{"formula": "bcc Ta Σ3[1-10](110)/(114) ATGB", "xc": "r2SCAN meta-GGA", "remark": "this method missed its lab check; may depend on the cell's size", "grain boundary energy [J/m²]": 1.080, "excess volume per area [Å]": 0.16}
{"formula": "Σ13 (320)[001] symmetric tilt grain boundary in rock-salt TiC", "xc": "DFT (PBEsol)", "remark": "not checked against measurements", "grain boundary energy [J/m²]": 2.412}
{"formula": "the Σ3 (11-1)/(-1-15)[1-10] asymmetric tilt grain boundary in bcc Mo", "xc": "DFT (PBEsol)", "remark": "the same calculation in r2SCAN missed its lab check", "grain boundary energy [J/m²]": 1.026}
{"formula": "Σ61 (650)[001] symmetric tilt grain boundary in fcc Rh", "xc": "DFT (PBEsol)", "remark": "the same calculation in r2SCAN missed its lab check; a lower structure may exist; may depend on the cell's size", "grain boundary energy [J/m²]": 1.184}
{"formula": "Σ15 (5-12)[11-2] symmetric tilt grain boundary in L12 Al3Sc", "xc": "RPBE", "remark": "not checked against measurements", "grain boundary energy [J/m²]": 0.885}
{"formula": "Σ19 (331)[1-10] symmetric tilt grain boundary in rock-salt TaC", "xc": "r2SCAN meta-GGA", "remark": "not checked against measurements", "grain boundary energy [J/m²]": 1.992, "excess volume per area [Å]": 0.37}
{"formula": "Σ5 [001] asymmetric tilt CSL boundary joining the (670) and (9-20) planes in fcc copper", "xc": "DFT (PBEsol)", "remark": "the same calculation in r2SCAN missed its lab check", "grain boundary energy [J/m²]": 1.119}
{"formula": "asymmetric 14.6° tilt grain boundary about [0001], (5 -9 4 0)/(1 -3 2 0) in hcp Ru", "xc": "RPBE", "remark": "not checked against measurements", "grain boundary energy [J/m²]": 1.59}
{"formula": "asymmetric (1 0 2)/(-4 3 -2) GB with 56° misorientation in MnP-type NiSi", "xc": "r2SCAN meta-GGA", "remark": "not checked against measurements; a lower structure may exist", "grain boundary energy [J/m²]": 1.15}
{"formula": "asymmetric 73° grain boundary (1 0 -1)/(2 -1 -9) in D023 Al3Zr", "xc": "r2SCAN meta-GGA", "remark": "not checked against measurements", "grain boundary energy [J/m²]": 1.16}
{"formula": "Σ51 (772)[1-10] symmetric tilt grain boundary in bcc Nb", "xc": "r2SCAN meta-GGA", "remark": "this method missed its lab check", "grain boundary energy [J/m²]": 1.056, "excess volume per area [Å]": 0.10}
{"formula": "the Σ57 (445)[1-10] symmetric tilt grain boundary in fcc Ir", "xc": "r2SCAN meta-GGA", "remark": "this method missed its lab check", "grain boundary energy [J/m²]": 1.447, "excess volume per area [Å]": 0.24}